[DFT (PBEsol)] Al3Lu (Pm-3m), Lu vacancy (remark: the same calculation in r2SCAN missed its lab check on diffusion in compounds): effective energy of formation of the defect at 300 °C, stoichiometric crystal = 1.35 eV
[DFT (r2SCAN)] cubic Al₃Zr (Pm-3m, #221), substitutional Zr on the Al sublattice paired with a single Al vacancy (remark: this method missed its lab check on diffusion in compounds): effective energy of formation of the defect at 300 °C, stoichiometric crystal = 1.78 eV
[DFT (PBEsol)] cubic OsAl (Pm-3m, #221), Alᵢ (remark: not checked against measurements): effective energy of formation of the defect at 300 °C, stoichiometric crystal = 5.88 eV
[RPBE] the Ir vacancy on Si-terminated MnP-type IrSi(011), ideal cut, lowest-energy termination (remark: not checked against measurements; the perfect crystal would probably distort at 0 K; the crystal distorts easily, so it may depend on the cell; may not be converged with the cell's size): effective formation energy at 300 °C relative to the stoichiometric bulk crystal = 1.51 eV
[RPBE] the Si vacancy on Si-terminated ThSi2-type LaSi2(112), ideal cut, lowest-energy termination (remark: not checked against measurements; this ideal face wouldn't be stable in equilibrium): effective formation energy at 300 °C relative to the stoichiometric bulk crystal = 0.86 eV
[DFT (r2SCAN)] Ni vacancy on Al/Ni-terminated D513 Ni2Al3(01-11), unreconstructed surface, lowest-energy termination (remark: not checked against measurements; this ideal face wouldn't be stable in equilibrium): effective formation energy at 300 °C relative to the stoichiometric bulk crystal = 0.12 eV
[DFT (r2SCAN)] Rh vacancy on Si-terminated B20 RhSi(110), unreconstructed surface, lowest-energy termination (remark: not checked against measurements): effective formation energy at 300 °C relative to the stoichiometric bulk crystal = 0.71 eV
[RPBE] Ru vacancy on the Al-terminated (101) surface of Os₂Al₃-type Ru₂Al₃, unreconstructed surface, lowest-energy termination (remark: not checked against measurements; its lowest form is Al vacancy plus Al on Ru's site; this ideal face wouldn't be stable in equilibrium; uses lower magnetic states in which it wasn't relaxed): effective formation energy at 300 °C relative to the stoichiometric bulk crystal = 0.99 eV
[RPBE] vacancy left by removing one Pd atom from the Pd-terminated (11-20) surface of Fe₂P-type Pd₂Si, unreconstructed surface, lowest-energy termination (remark: not checked against measurements; this ideal face wouldn't be stable in equilibrium; the crystal distorts easily, so it may depend on the cell): effective formation energy at 300 °C relative to the stoichiometric bulk crystal = 0.15 eV
[DFT (r2SCAN)] orthorhombic ZrAl (Cmcm, #63), Alᵢ (remark: not checked against measurements): effective energy of formation of the defect at 300 °C, stoichiometric crystal = 2.68 eV
[DFT (PBEsol)] Al adatom on Al/Y-terminated D019 Al3Y(0001), bulk-truncated surface (remark: not checked against measurements; this ideal face wouldn't be stable in equilibrium): effective formation energy at 300 °C relative to the stoichiometric bulk crystal = -0.38 eV
[RPBE] V_Al on Al-terminated C2/m CuAl(11-1), outermost atoms shifted to the lowest minimum found at (1×1) periodicity, cell choice β = 125° (remark: not checked against measurements; this form of the face wouldn't be stable in equilibrium): effective formation energy at 300 °C relative to the stoichiometric bulk crystal = 0.12 eV
[RPBE] Al2Lu (Fd-3m), Al vacancy (remark: the same calculation in r2SCAN missed its lab check on diffusion in compounds): effective energy of formation of the defect at 300 °C, stoichiometric crystal = 1.46 eV
[DFT (r2SCAN)] orthorhombic NiSi (Pnma, #62), V_Si (remark: this method missed its lab check on diffusion in compounds): effective energy of formation of the defect at 300 °C, stoichiometric crystal = 1.39 eV
[RPBE] CuAl2 (I4/mcm), Cu-Al divacancy (remark: the same calculation in r2SCAN missed its lab check on diffusion in compounds): effective energy of formation of the defect at 300 °C, stoichiometric crystal = 1.86 eV
[DFT (r2SCAN)] orthorhombic HfSi₂ (Cmcm, #63), V_Hf (remark: this method missed its lab check on diffusion in compounds): effective energy of formation of the defect at 300 °C, stoichiometric crystal = 0.63 eV
[RPBE] the Mo vacancy on Mo/Si-terminated A15 Mo3Si(100), ideal cut, lowest-energy termination (remark: not checked against measurements): effective formation energy at 300 °C relative to the stoichiometric bulk crystal = 0.77 eV
[DFT (r2SCAN)] Sc adatom on Al/Sc-terminated C15 Al2Sc(110), unreconstructed surface, lowest-energy termination (remark: not checked against measurements; its lowest form is Sc on Al's site plus Al adatom; uses lower magnetic states in which it wasn't relaxed; this ideal face wouldn't be stable in equilibrium): effective formation energy at 300 °C relative to the stoichiometric bulk crystal = 0.59 eV
[RPBE] Al3Ti (I4/mmm), Al vacancy, D022 structure (remark: the same calculation in r2SCAN missed its lab check on diffusion in compounds): effective energy of formation of the defect at 300 °C, stoichiometric crystal = 2.11 eV
[DFT (PBEsol)] Si adatom on the Mn₅Si₃-type Ti₅Si₃(10-11) surface with mixed Si/Ti termination, unreconstructed surface, lowest-energy termination (remark: not checked against measurements; uses lower magnetic states in which it wasn't relaxed): effective formation energy at 300 °C relative to the stoichiometric bulk crystal = 0.76 eV
[DFT (r2SCAN)] tetragonal Re₂Al (I4/mmm, #139), V_Al (remark: this method missed its lab check on diffusion in compounds): effective energy of formation of the defect at 300 °C, stoichiometric crystal = 2.86 eV
[DFT (r2SCAN)] Ca vacancy on the Ca-terminated C15-Al₂Ca(100) surface, unreconstructed surface, lowest-energy termination (remark: not checked against measurements; this ideal face wouldn't be stable in equilibrium): effective formation energy at 300 °C relative to the stoichiometric bulk crystal = 0.04 eV
[RPBE] Zr₃Al(100) surface Al vacancy (L12, Al/Zr-terminated), surface atoms displaced to the lowest-energy structure found in the as-cut cell (remark: not checked against measurements; uses lower magnetic states in which it wasn't relaxed): effective formation energy at 300 °C relative to the stoichiometric bulk crystal = 0.97 eV
[DFT (r2SCAN)] trigonal Cu₂Al₃ (P-3m1, #164), Alᵢ (remark: not checked against measurements): effective energy of formation of the defect at 300 °C, stoichiometric crystal = 1.46 eV